Computed values

CaPbZn [P6₃/mmc, #194], (20-23) surface plane / r²SCAN (remark: perhaps lowered by a distortion) / γ_surf: 0.7 J/m^2
Br₈In₆Sn [R-3, #148], (11-26) surface plane / r²SCAN+rVV10 / γ_surf: 0.2 J/m^2
Bi₂Mg₄O₉ [P-3c1, #165], Co interstitial defect / r²SCAN / change in cell volume induced by one extra cobalt atom: 14.2 Å^3 / net cell magnetic moment change ΔM for one added Co atom: 1.16 Bohr magnetons
Al₁₉Co₆ [C2/m, #12], (100) surface plane, NSP calculation / r²SCAN / electron work function: 4.1 eV
CuFeO₅P [Pnma, #62] / r²SCAN+U / formation energy: -1.9 eV/atom
orthorhombic lanthanum lutetium oxide, (121) surface plane / r²SCAN / γ_surf: 1.2 J/m^2
Zn₂C₈O₈N₁₂H₂₀ICl₃ [P1, #1] / HSE06+D3 / theoretical direct gap E_g^dir: 5.42 eV / theoretical band-gap energy (incl. SOC): 5.13 eV / crystal density: 2.22 g/cm^3 / formation energy with respect to competing phases: 24 meV per atom
KS₃Tl [Cmc2₁, #36] / HSE / theoretical bandgap: 1.7 eV
Cu5Al3 [Cmmm] / r²SCAN / formation energy: -0.2 eV/atom
Br₂Cs₄Se [I4₁/amd, #141] / r²SCAN+rVV10 / theoretical direct gap E_g^dir: 2.03 eV
As₂MnRb₂ [Ibam, #72] / r²SCAN (remark: the magnetic order is undecided) / magnetic moment per atom: 0.6 Bohr magnetons per atom
Ge₂HfO₆ [C2/c, #15], (100) surface plane / r²SCAN / γ_surf: 0.9 J/m^2